We ran DFT-r2SCAN on lutetium manganese boride (LuMn2B2) (space group No. 139) (NSP calculation) and found that its atomic volume is 10.9 Å³/atom.
When Th2N2Te3 (space group No. 71) is calculated with DFT-HSE06, the theoretical bandgap is 0.30 eV.
When manganese chromium sulfide (MnCr2S4) (space group No. 186) is calculated with DFT-r2SCAN, the density is 3.78 g/cm^3, the decomposition energy (negative if stable) is 30 meV per atom and the cohesive energy per atom is 4.22 eV/atom.
When LiFeCoGe (space group F-43m) is calculated with DFT-r2SCAN, the density is 6.96 g/cm^3, the decomposition energy (negative if stable) is 105 meV per atom, the cohesive energy per atom is 3.87 eV/atom and the density of states at the Fermi level is 0.16 per eV per atom.
We ran DFT-r2SCAN on Pd2HgIn (space group P4/mmm) and found that its bulk modulus B_0 is 128 GPa.
We ran DFT-r2SCAN on magnesium aluminum sulfide (MgAl2S4) (space group No. 166) and found that its density is 2.32 g/cm^3, its decomposition energy (negative if stable) is 28 meV per atom and its cohesive energy per atom is 4.33 eV/atom.
When cesium mercury cadmium fluoride (Cs2HgCdF6) (space group No. 225) is calculated with r2SCAN+rVV10, the total magnetic moment per atom is 0.00 Bohr magnetons per atom.
When ZrNBr (space group No. 164) is calculated with r2SCAN+rVV10, the enthalpy of formation is -1.94 eV/atom.
We ran r2SCAN+rVV10 on rubidium platinum arsenide (Rb2PtAs2) (space group No. 63) and found that its bulk modulus B_0 is 24 GPa.
When BiAl2SbO6 (space group No. 27) is calculated with r2SCAN+rVV10, the density is 6.22 g/cm^3, the decomposition energy (negative if stable) is 74 meV per atom and the cohesive energy per atom is 5.32 eV/atom.
We ran DFT-r2SCAN on the Hf-Al compound Hf5Al3 (space group No. 193) and found that its enthalpy of formation is -0.34 eV/atom.
When strontium magnesium nitride (SrMg2N2) (space group No. 164) is calculated with r2SCANh, the theoretical bandgap is 3.06 eV.